Computed values

Q: What does DFT-PBEsol give for the (1 0 0) facet of HfAuN (I4/mmm) (film 5.8 angstroms in thickness) (remark: doubtful)?
A: The near-Fermi-level density of states (DOS, window half-width ≈ 0.2 eV) is 0.165 states/eV per atom.

Task: estimate the DFT-r2SCAN result for the (0 1 0) facet of HfPdSi (P2₁/m) (film 5.8 angstroms in thickness).
Answer: near-Fermi-level density of states (DOS, window half-width ≈ 0.2 eV) 0.520 states/eV per atom

Task: estimate the optPBE-vdW result for the (1 0 1) facet of Ti₅MoRu₄ (P4/mmm) (film 12.0 angstroms in thickness).
Answer: near-Fermi-level density of states (DOS, window half-width ≈ 0.2 eV) 0.642 states/eV per atom

Task: estimate the DFT-HSE06 result for a thin (110)-oriented layer of ordered PdIn₀.₅Al₀.₅ (ca. 9 Å thick, outermost aluminum exchanged for hafnium).
Answer: near-Fermi-level density of states (DOS, window half-width ≈ 0.2 eV) 0.441 states/eV per atom

Q: What does DFT-HSE06 give for the (110) surface of Ti2TaNi (P4/mmm) (8.4 Å film)?
A: The near-Fermi-level density of states (DOS, window half-width ≈ 0.2 eV) is 0.644 states/eV per atom.

Task: estimate the DFT-PBEsol result for the (1 1 0) facet of CrFe₅Al₄ (P4/mmm) (film 8.0 angstroms in thickness) (remark: doubtful).
Answer: near-Fermi-level density of states (DOS, window half-width ≈ 0.2 eV) 0.931 states/eV per atom, electron spin polarization in an energy window around E_F -48.36 % and maximum atom-resolved spin moment 2.023 Bohr magnetons

Q: What does DFT (LDA) give for CsNa₂Bi (P3̄m1)?
A: The near-Fermi-level density of states (DOS, window half-width ≈ 0.2 eV) is 0.186 states/eV per atom.

Q: What does DFT (LDA) give for the (1 0 0) facet of BaPtZn₃ (I4mm) (film 4.4 angstroms in thickness) (remark: doubtful: the cells may differ in a second way, such as a distortion that only some of them made, so their differences needn't come from the stated change)?
A: The near-Fermi-level density of states (DOS, window half-width ≈ 0.2 eV) is 0.508 states/eV per atom.

Q: What does DFT-r2SCAN give for the (11-20) surface of SrSn2Ge2 (P-3m1) (9.6 Å film)?
A: The near-Fermi-level density of states (DOS, window half-width ≈ 0.2 eV) is 0.533 states/eV per atom.

Task: estimate the vdW-DF2 result for the (1 1 0) facet of FePt₄Pd (P4/mmm) (film 3.9 angstroms in thickness).
Answer: near-Fermi-level density of states (DOS, window half-width ≈ 0.2 eV) 1.522 states/eV per atom, electron spin polarization in an energy window around E_F -3.67 % and maximum atom-resolved spin moment 3.216 Bohr magnetons

Q: What does WC give for the (0 1 0) facet of PdCo₃SiGe₃ (Cm) (film 3.6 angstroms in thickness)?
A: The near-Fermi-level density of states (DOS, window half-width ≈ 0.2 eV) is 0.614 states/eV per atom.

Task: estimate the DFT-r2SCAN result for La₄Zn₂O (I4/mmm).
Answer: near-Fermi-level density of states (DOS, window half-width ≈ 0.2 eV) 0.438 states/eV per atom